Calculated properties

NiV4 (C2/m, #12)
functional: r²SCAN
density of states within about 0.2 eV of the Fermi level: 1.040 states/eV per atom

Sn2YMg (I4/mmm, #139)
functional: HISS
density of states within about 0.2 eV of the Fermi level: 0.384 states/eV per atom
mean Fermi velocity: 8.258 10⁵ m/s